Calculated properties

Q: What does r2SCAN give for Cu₂Ti (#63)?
A: The density of states at the Fermi level is 0.30 per eV per atom.

Task: estimate the r2SCAN result for AuPdV₃ (#107).
Answer: density of states at the Fermi level 0.77 per eV per atom

Q: What does r2SCAN give for FeNbHfSi₂ (#12)?
A: The density of states at the Fermi level is 0.59 per eV per atom.

Task: estimate the r2SCAN result for IrMgGd₄ (#216).
Answer: density of states at the Fermi level 0.63 per eV per atom

Q: What does r2SCAN give for RhMn₃Sc₂Si₄ (#115)?
A: The density of states at the Fermi level is 0.35 per eV per atom.

Task: estimate the r2SCAN+rVV10 result for In₄Ca₅Sb₅ (#104).
Answer: density of states at the Fermi level 0.60 per eV per atom

Q: What does r2SCAN give for CoNiPt2 (Pmmm)?
A: The density of states at the Fermi level is 0.89 per eV per atom.

Q: What does r2SCAN give for Pt₇Ni₂ (#162)?
A: The density of states at the Fermi level is 0.65 per eV per atom.

Task: estimate the r2SCAN result for V2ZnAl (P4/mmm).
Answer: density of states at the Fermi level 0.33 per eV per atom

Q: What does r2SCAN give for PdAgAu2 (P4/mmm)?
A: The density of states at the Fermi level is 0.36 per eV per atom.

Q: What does r2SCAN give for Ru₄LaGe₆ (#121)?
A: The density of states at the Fermi level is 0.47 per eV per atom.

Q: What does r2SCAN give for Zn₅Ca₆Si (#65)?
A: The density of states at the Fermi level is 0.47 per eV per atom.